First-principles data

crystal & case & theory & d(Hf–Cl) for the bond broken by the reaction [Å] & Mayer bond order of the reaction's scissile Hf–Cl bond & d(H–N) for the bond broken by the reaction [Å] & Mayer bond order of the reaction's scissile H–N bond & d(Hf–N) for the bond formed by the reaction [Å] & Hf-N Mayer bond order (bond formed by the reaction) \\
\hline
reactant complex of the gas-phase reaction HfCp2Cl2 + Si(NH2)4 → Hf(NHSi(NH2)3)Cp2Cl + HCl & singlet; second reactant: a molecular model of an amino group; surface modeled: silicon nitride & ωB97X-D3(BJ) & 2.59 & 0.84 & 1.02 & 0.88 & 2.38 & 0.51 \\